With r²SCAN+rVV10, we obtain for RbMn$_{2}$ScTe$_{4}$ (Cmme) a net spin moment of 0.0 μB/atom. Calculations on CeEuAl$_{2}$O$_{6}$ (P4/mmm) with PBE yield a net spin moment of 0.7 μB/atom.